First-principles data

| compound | space group | case | theory | remark | result | measured |
|---|---|---|---|---|---|---|
| RuY2Ca | P4/mmm | - | HSE06 | - | lowest optical phonon at the zone centre (negative if imaginary) 75.97 cm⁻¹ | - |
| GaScLi2S4 | I-4 | - | r2SCAN | - | density 2.477 g/cm³; mean distance to the nearest neighbour 2.349 Å; lattice constant a 5.629 Å; lattice constant c 10.87 Å; mean distance from the S site to its 4 nearest neighbours 2.412 Å | - |
| Tl2Se | P-3m1 | on the lattice of In2Se | HSE06 | - | density of states within about 0.2 eV of the Fermi level 0.119 states/eV per atom | - |
| Cd2Hg2SnS5 | Imm2 | - | LDA | - | volume 26 Å³/atom | - |
| Hg3ZnS2Te2 | Pmm2 | - | optB88-vdW | without LO-TO splitting | highest zone-center phonon 256 cm-1 | - |
| VCo3Ga4 | P4/mmm | - | r2SCAN | - | formation energy -0.2 eV/atom | - |
| NaGeSb | P3m1 | - | SCAN | - | volume 28 Å³/atom | - |
| ZnCo4V3 | R-3m | - | r2SCAN | without LO-TO splitting | highest zone-center phonon 288 cm-1 | - |
| HfNiCu | I4mm | - | PBEsol | - | lowest optical phonon at the zone centre (negative if imaginary) 169.3 cm⁻¹ | - |
| InGa5Sb6 | R3 | -1% biaxial strain in the (0001) plane | r2SCAN | without LO-TO splitting | highest zone-center phonon 226 cm-1 | - |
| MgGeSe2 | R-3m | - | revPBE0 | - | calculated smallest direct gap 2.171 eV | - |
| CdCa4SrSe6 | C2/m | - | r2SCAN | - | formation energy -2.0 eV/atom | - |
| Zr2CSi | P63/mmc | - | revTPSS | doubtful: it includes the strain energy of another functional's geometry | formation energy -0.9 eV/atom | - |
| NiRh5 | P4/mmm | -2% uniaxial strain parallel to [001] | r2SCAN | - | lattice constant a 2.698 Å; lattice constant c 10.82 Å; density 12.09 g/cm³; mean distance to the nearest neighbour 2.602 Å; shortest distance from Ni to its first shell of neighbours 2.534 Å; longest distance from Ni to its first shell of neighbours 2.698 Å | - |
| Al2Se5 | I4/m | (001) plane strained biaxially by -0.5% | PBEsol | - | volume 23 Å³/atom | - |
| hexagonal iron monogermanide | - | -3.6% strain along [1-100], no Poisson relaxation | HSE06 | - | density of states within about 0.2 eV of the Fermi level 0.304 states/eV per atom; spin polarisation near the Fermi level -7.67 %; largest spin moment on one atom 2.864 μB; energy relative to the unstrained cell 14.53 meV/atom; uniaxial stress, positive in tension -8.708 GPa | unstrained FeGe (hexagonal, P6/mmm): ordered moment = 1.7 μB (for Fe, neutron diffraction) |
| KBO2 (potassium metaborate) | I-42d | - | MACE-MPA-0 (machine-learned potential) | - | lowest optical phonon at the zone centre (negative if imaginary) 52.62 cm⁻¹ | - |
| K2TeCl4I2 | I4/m | - | DD-r2SCANH | - | calculated smallest direct gap 3.714 eV | - |
| Ag4Pd2Ba | I4/mmm | - | PET-OMAD-S (machine-learned potential) | - | elastic constant C44 26.30 GPa; Poisson's ratio (Hill average) 0.369 | - |
| Al2GaBP4 | P3m1 | - | LDA | - | volume 18 Å³/atom | - |
| HPbSeCl | C2/m | - | r2SCAN+rVV10 | - | density 5.514 g/cm³; mean distance to the nearest neighbour 2.115 Å; lattice constant a 11.06 Å; lattice constant b 4.284 Å; lattice constant c 9.025 Å; β of the conventional cell 114.7 ° | - |
| Cu2Ga2Se3S | C2 | - | PBEsol | - | volume 21 Å³/atom | - |
| ScTaO4 (scandium orthotantalate) | I-4m2 | - | PET-OMAD-S (machine-learned potential) | - | lowest optical phonon at the zone centre (negative if imaginary) 111.0 cm⁻¹; mean lattice thermal conductivity at 300 K 12.06 W/(m K); lattice thermal conductivity across the c axis at 300 K 15.96 W/(m K); lattice thermal conductivity along the c axis at 300 K 4.264 W/(m K); mean lattice thermal conductivity at 300 K with a single isotope of each element 12.06 W/(m K) | - |
| epsilon-tricobalt nitride | - | (11-20) plane strained biaxially by -0.75% | PET-OMat-S (machine-learned potential) | without LO-TO splitting | highest zone-center phonon 557 cm-1 | - |